Task: estimate the r²SCAN result for tetragonal CsAc2PtO5 (P4/mbm).
Answer: principal EFG component V_zz at the Cs site -11.7 ×10²¹ V/m², EFG asymmetry parameter η at the Cs site 0.00, Cs quadrupolar coupling constant C_Q (absolute value) 0.969 MHz, highest zero-field quadrupole resonance frequency of the Cs nuclei 0.208 MHz, principal EFG component V_zz at the Ac site 29.1 ×10²¹ V/m² and EFG asymmetry parameter η at the Ac site 0.06

Task: estimate the r²SCAN+rVV10 result for tetragonal Ba4Bi2S (I4/mmm).
Answer: bulk modulus B_0 30 GPa

Task: estimate the r²SCAN result for tetragonal Ta2Nb2Pd (I4/mmm).
Answer: bandgap calculated with spin–orbit coupling (SOC) 0.00 eV

Task: estimate the r²SCAN result for orthorhombic Ni8GeP2 (Immm).
Answer: intensity reflection coefficient at 450 nm 46 %, intensity reflection coefficient at 550 nm 55 %, intensity reflection coefficient at 633 nm 60 % and intensity reflection coefficient at 650 nm 61 %

Task: estimate the r²SCAN result for orthorhombic Sc2Pt4AlGe (Amm2).
Answer: bulk modulus B_0 167 GPa

Task: estimate the HSE result for CdI2-type hafnium ditelluride.
Answer: theoretical band gap E_g 0.00 eV

Q: What does r²SCAN give for tetragonal YRh2Ga2 (P4/nmm)?
A: The imaginary part of the dielectric constant due to interband transitions at 0.5 eV is 71, the imaginary part of the dielectric constant due to interband transitions at 0.75 eV is 43, the imaginary part of the dielectric constant due to interband transitions at 1 eV is 41, the imaginary part of the dielectric constant due to interband transitions at 1.25 eV is 31, the imaginary part of the dielectric constant due to interband transitions at 1.5 eV is 27 and the imaginary part of the dielectric constant due to interband transitions at 2 eV is 16.

Q: What does r²SCAN give for triclinic Rb2AgEuF6 (P-1)?
A: The m_e* (DOS) is 7.8 m0, the effective density of states in the conduction band at 300 K is 5.5e+20 cm^-3, the separation between the lowest conduction band and the next one of the same spin is 3.10 eV, the energy of the opposite-spin conduction band minimum above the CBM is 3.22 eV, the effective hole mass is 2.5 m0 and the m_h* (DOS) is 4.3 m0.

Task: estimate the r²SCAN result for Ca3MgZn8 (R3m).
Answer: plasma frequency ω_p 5.10 eV, Fermi velocity v_F (rms) 6.88 ×10⁵ m/s, bulk resistivity × electron mean free path 14.0 ×10⁻¹⁶ Ω m², lowest free-carrier plasma energy 5.04 eV, plasma frequency along the direction where it is highest 5.21 eV and product of resistivity and electron mean free path along the most favourable axis 14.0 ×10⁻¹⁶ Ω m²

Task: estimate the r²SCAN result for tetragonal Sc2CoGaSe (P4/nmm).
Answer: resistivity–mean free path product along the worst axis 68.6 ×10⁻¹⁶ Ω m²

Q: What does r²SCAN give for tetragonal YMgRh4Ga2 (P4/mmm)?
A: The cell volume per atom is 15.2 Å³ per atom.

Task: estimate the HSE result for orthorhombic CsMnThS3 (Cmcm).
Answer: theoretical band gap E_g 0.00 eV

Task: estimate the r²SCAN result for hexagonal CeZnSi (P-6m2).
Answer: mean net atomic charge of Ce from Bader analysis 1.46 e, mean net atomic charge of Zn from Bader analysis -0.47 e and mean net atomic charge of Si from Bader analysis -0.99 e

Q: What does r²SCAN+rVV10 give for monoclinic C8H5NO5 (P21/c)?
A: The mean C Bader volume is 8.5 Å³, the mean H Bader volume is 5.5 Å³, the mean O Bader volume is 15.4 Å³ and the mean N Bader volume is 7.6 Å³.

Q: What does r²SCAN+rVV10 shifted to the HSE06 gap give for KLiZrTe3 (P21/m)?
A: The real part of the refractive index at 589 nm with the electric field 17° off the a axis is 3.01, the refractive index along the b axis at 589 nm is 3.65 and the refractive index at 589 nm at 35° to the c axis is 3.91.

Task: estimate the r²SCAN result for MnCu2Zn6 (C2/m).
Answer: orbital-resolved DOS at E_F for Mn 3d (eV⁻¹ per Mn atom) 0.75, orbital-resolved DOS at E_F for Cu 3d (eV⁻¹ per Cu atom) 0.087 and orbital-resolved DOS at E_F for Zn 3d (eV⁻¹ per Zn atom) 0.008

Q: What does r²SCAN give for orthorhombic SrAuZn2Si (Imm2)?
A: The volume-normalised absorption cross-section of a small spherical particle in water over 400–700 nm is 19 μm²/μm³ and the volume-normalised absorption cross-section of a small spherical particle in water over 700–1350 nm is 6.5 μm²/μm³.

Q: What does r²SCAN+U shifted to the HSE06 gap give for triclinic Co3Cr4(PO4)6 (P-1)?
A: The direct optical absorption onset E_onset at 1 μm⁻¹ is 4.24 eV, the theoretical onset energy in excess of the band gap E_g is 0.26 eV, the direct optical absorption onset E_onset at 10 μm⁻¹ is 5.22 eV, the α at 589 nm (direct transitions only) is 0.00 per μm and the ideal solar cell efficiency for a 0.5 μm thick absorber with direct absorption only is 0.0 %.

Q: What does r²SCAN give for tetragonal CeGdCu2O2Te2 (P4mm)?
A: The electron effective mass in the ab plane is 1.2 m0.

Task: estimate the r²SCAN result for LiRhPtSi (F-43m).
Answer: minimum lithium–platinum bond distance d_min 2.52 angstrom, minimum lithium–rhodium bond distance d_min 2.52 angstrom and minimum rhodium–silicon bond distance d_min 2.52 angstrom

Task: estimate the r²SCAN result for monoclinic Ir4Ge5 (P21/m).
Answer: orbital-resolved DOS at E_F for Ir 5d (eV⁻¹ per Ir atom) 0.19, orbital-resolved DOS at E_F for Ge 4s (eV⁻¹ per Ge atom) 0.022 and orbital-resolved DOS at E_F for Ge 4p (eV⁻¹ per Ge atom) 0.096

Q: What does r²SCAN+U give for triclinic Na3MgMn2O6 (P1)?
A: The m_e* (DOS) is 4.7 m0, the effective density of states in the conduction band at 300 K is 2.5e+20 cm^-3, the separation between the lowest conduction band and the next one of the same spin is 0.45 eV, the effective hole mass is 15 m0, the m_h* (DOS) is 11 m0 and the effective density of states for holes at T = 300 K is 8.9e+20 cm^-3.

Q: What does r²SCAN give for tetragonal YPdSi3 (I4mm)?
A: The volume-normalised absorption cross-section of a small spherical particle in water over 400–700 nm is 11 μm²/μm³ and the volume-normalised absorption cross-section of a small spherical particle in water over 700–1350 nm is 4.5 μm²/μm³.

Task: estimate the r²SCAN+rVV10 result for tetragonal BaS3 (barium trisulfide) (P-421m).
Answer: formation enthalpy -1.32 eV per atom